rhombohedral ordered Sn0.5Ge0.5Sc2S4 [R3m] | PBEsol0 | computed VBM–CBM gap: 2.20 eV
trigonal ZrTe2O6 [P-3m1] | GW (G0W0 from r²SCAN) | computed lowest direct band-gap energy E_dir: 5.435 eV
orthorhombic PdZr2Si2 [Immm] | MS1 | mean atomic volume: 16.9 Å³ per atom
tetragonal NiCoY2 [P4/mmm] | GGA-PBEsol | bulk modulus B_0: 94 GPa
MoCo2Ni [P4/mmm] | HSE06 hybrid DFT | average band velocity magnitude at E_F: 4.298 10⁵ m/s
orthorhombic CdPb3Se4 [Amm2], P = 3 GPa | rev-vdW-DF2 | strong-absorption onset (α = 10 μm⁻¹): 1.370 eV | optical reflectance for 589 nm light: 51.87 % | optical constant n at 589 nm: 4.904 | optical constant n at 193 nm: 1.010 | extinction coefficient at 193 nm: 1.840
orthorhombic HfK2Cs2Se4 [C222] | GGA-PBEsol | average electronic part of the relative permittivity: 2.982 | long-wavelength refractive index n_∞ averaged over polarisation directions: 1.727
tetragonal MgFeMnV [P4/nmm] | r²SCAN+rVV10 (remark: doubtful) | total magnetic moment per atom: 1.05 μB per atom